Computed values

Sr2ZnO2Cl2 (C2/m) by PBEsol+D3(BJ) (remark: doubtful: it includes the strain energy of another functional's geometry) -> enthalpy of formation -2.5 eV atom⁻¹
Zr5Bi (Cmmm) by r2SCAN -> lattice parameter a 4.473 Å, b-axis length 14.45 Å, c 4.330 Å, D_calc 7.891 g/cm³, average nearest-neighbor distance 3.113 Å
Hf2Pt3Ni3 (Pmmm) by PBEsol+DMFT -> largest long-lived d-shell local moment in the paramagnetic state 0.030 μB, largest equal-time local magnetic moment of any d shell 1.012 μB, quasiparticle mass enhancement factor m*/mb 1.159
Rb2SnBrI3 (I4mm) by PBEsol -> volume 48 Å³ per atom
MgYRh2Ge2 (P-3m1) by LDA -> enthalpy of formation -0.8 eV atom⁻¹
AuCu2Li (I-4m2), +1.6% biaxial strain in the (110) plane by PET-OMAD-S (machine-learned potential) -> volume 13 Å³ per atom
La3CuZrS7 (P63), +2.4% biaxial strain in the (10-10) plane, other dimensions held by PET-MAD-S 1.6 (machine-learned potential) (remark: doubtful) -> elastic strain energy 9.757 meV/atom, direction-averaged in-plane stress σip (positive for tension) 2.571 GPa
NdNi2Al5 (Immm) by MACE-MPA-0 (machine-learned potential) -> enthalpy of formation -0.6 eV atom⁻¹
ScMnCl5 (C2/c), spins up-down-up-down by BEEF-vdW -> magnetic moment 0.0 μB per atom
Pb2CoO2Cl2 (I4/mmm) by optB88-vdW (remark: doubtful: it includes the strain energy of another functional's geometry) -> enthalpy of formation -1.3 eV atom⁻¹
Ru3Pd3Al5Sn (Cmm2) by AM05 -> density of states N(E) averaged over approximately EF ± 0.4 eV 0.262 states/eV per atom
Ge8H19AlCl2N2 (P2_1) by rVV10 -> volume 15 Å³ per atom
Hf4SnS4Se6 (P3m1), +3% uniaxial strain along [1-100], other dimensions held by r2SCAN+rVV10 -> theoretical Eg (direct) 1.277 eV
IrRh6Cd (P4/mmm) by TM (remark: doubtful: it includes the strain energy of another functional's geometry) -> enthalpy of formation 0.0 eV atom⁻¹
Nb2WVS8 (Pmm2) by rVV10 -> theoretical electronic band gap 0.0 eV
Ba4BiTe2Br (I4/mmm) by PBEsol -> enthalpy of formation -1.7 eV atom⁻¹